DFT results

Q: What does DFT-r2SCAN give for wurtzite zinc oxide [P6_3mc, hexagonal]?
A: The hydrostatic piezoelectric coefficient is 0.1 pC/N, the least principal strain coefficient in a field along the polar axis is -5.9 pC/N, the largest piezoelectric shear coefficient is 16.7 pC/N and the largest coupling of a shear thickness vibration is 14.5 %.